First-principles data

Compound  Case  Method  Remark  Result
a-Si3N4 with 4.3 NH2/nm² and 4.3 NH/nm²  surface N atom (bonded to H and Si, and to Si of the adsorbate; 0.2 Å below the adsorbate-free surface's top heavy atom) beside reacted SiF4 (split into F3Si (on N) and F (on Si)), θ = 0.86 nm⁻²  r²SCAN on r²SCAN+rVV10 geometries  one small patch, and a learned potential made the glass; the surface is metastable, as it has a lower form; other products may be lower  Bader charge of N (ground state) -1.99 e; Bader charge of N (with the core hole, counting its charge) -1.57 e
hydroxylated α-cristobalite SiO2(101) (single silanols, 4.9 OH/nm²)  N atom (in C2H9N2Si; bonded to H, N and Si) of the adsorbed product of the step O-SiMe2(NMe2)* + N2H4 → O-SiMe2(NHNH2)* + HNMe2 (earlier: SiMe2(NMe2)2 binds at O-H and loses NMe2 as HNMe2), θ = 0.61 nm⁻²  r²SCAN on r²SCAN+rVV10 geometries  the product may have lower forms  Bader charge of N (ground state) -1.16 e; Bader charge of N (with the core hole, counting its charge) -1.02 e; adsorbate's gain of Bader electrons with the core hole (which overstates the charge transfer) 0.10